First-principles data

With DFT (r2SCAN), we obtain for a neutral Zn-site vacancy (VZn) in Ba2AuZn3 [Cm] a change in net spin moment caused by a single vacancy of 0.00 μ_B.
Calculations on the (11-20) face of GaAlAsP [R3m] with DFT (r2SCAN) yield an ionisation energy of 5.51 eV.
With HSE06 with spin-orbit coupling, we obtain for BiInO2 [R-3m] a decrease in the HSE06 bandgap on including SOC of 0.00 eV.
Calculations on SrZrGeO5 [C2/c] with hybrid DFT (HSE06) yield a calculated E_gap of 5.50 eV.
Calculations on Pd3In2P [Cmcm] with DFT (r2SCAN) yield a bulk modulus K of 125 GPa.
Calculations on ScInF6 [R-3] with DFT (r2SCAN) yield an E_form of -3.53 eV/atom.
Calculations on CoNiSi4 [R-3m] with DFT (r2SCAN) yield a G of 88 GPa and a tensile modulus of 228 GPa.
Calculations on AgCdGaTe3 [Cm] with DFT (r2SCAN) yield a net spin moment of 0.00 μB per atom.
With r²SCAN+rVV10, we obtain for the (110) face of Ba2HfTiO6 [P4mm] a surface energy per unit area of 1.39 J m⁻².
With r²SCAN0, we obtain for Ba2Hf7O16 [R-3] a net spin moment of 0.00 μB per atom.
With DFT (r2SCAN), we obtain for Ta2Nb2C3 [C2/m] a G of 157 GPa and a tensile modulus of 394 GPa.
Calculations on Ni16ScTi7O32 [P-43m] with hybrid DFT (HSE06) yield an E_form of -2.20 eV/atom.
With DFT (r2SCAN), we obtain for La3Ru8B6 [Fmmm] a bulk modulus K of 198 GPa.
Calculations on the (001) surface of Heusler Co2MnGa [Fm-3m] with DFT (r2SCAN) (remark: on the Co side of (001), O next to Co, H to Co and Mn) yield a final-state energy for H2O dissociation onto adjacent sites (r2SCAN) of -1.53 eV.
With DFT (r2SCAN), we obtain for Ba2Ag12In7 [P-6] a mean atomic volume of 22.5 Å³ per atom.
With HSEsol, we obtain for PbMg7Cd8Te8Se8 [P1] an E_form of -0.86 eV/atom.
With DFT (r2SCAN), we obtain for W2Mo3Si3 [Ibam] a G of 134 GPa and a tensile modulus of 345 GPa.
Calculations on the (201) face of orthorhombic CaZrO3 with DFT (r2SCAN) yield a surface energy per unit area of 1.57 J m⁻².
With r²SCAN+U, we obtain for Sr8Y3BiCu8Nb4O32 [P1] a G of 70 GPa and a tensile modulus of 177 GPa.
With r²SCAN+rVV10, we obtain for the (100) surface of Th4Ge3N2 [C2/m] a surface energy per unit area of 1.31 J m⁻².
With DFT (r2SCAN), we obtain for Hf2NbMn3 [Amm2] an E_form of -0.10 eV/atom.
Calculations on La3Cu28GeO48 [Cm] with r²SCAN+U yield a net spin moment of 0.01 μB per atom.
With DFT (r2SCAN), we obtain for the (10-11) surface of Y2Pt3Cu [R-3m] a surface energy per unit area of 1.57 J m⁻².
Calculations on Na3SmBr6 [R3] with r²SCAN+rVV10 yield a mean atomic volume of 30.5 Å³ per atom.
With RPBE, we obtain for the (10-1) face of Ni2VTe3 [P2_1/m] a RPBE-calculated hydrogen adsorption energy ΔE_H* of 0.37 eV, a RPBE-calculated nitrogen adsorption energy ΔE_N* of 1.34 eV and a ΔE_H* − ΔE_N* (RPBE) of -0.97 eV.
With DFT (r2SCAN), we obtain for Sm2GaTe [Cmcm] (remark: 4f moments left out; the magnetic order is undecided) a net spin moment of 0.10 μB per atom.
Calculations on Bi8BeIr7O32 [P1] with r²SCANh yield a mean atomic volume of 12.6 Å³ per atom.
Calculations on ScTaO4 [Cmmm] with G0W0 with spin-orbit coupling yield a calculated E_gap of 4.58 eV.
Calculations on GaBi2Te [P4/mmm] with r²SCAN+rVV10 yield a net spin moment of 0.00 μB per atom.
Calculations on Sr16Al24O49Se3 [F-43m] with DFT (r2SCAN) yield an E_form of -3.23 eV/atom.
With r²SCAN+rVV10, against HSE06's band edges, we obtain for a Cu dopant on a Zn site (CuZn) in RbErZnSe3 [Cmcm] (remark: 4f levels left out) a deepest defect transition level, from the nearer of the VBM and CBM of 1.02 eV and a dopant acceptor ionization energy E_A − E_V of 1.02 eV.
Calculations on Ge4SiSe6 [Cc] with hybrid DFT (HSE06) yield a calculated smallest direct band-gap energy E_g,dir of 1.81 eV and a calculated band gap with SOC of 1.61 eV.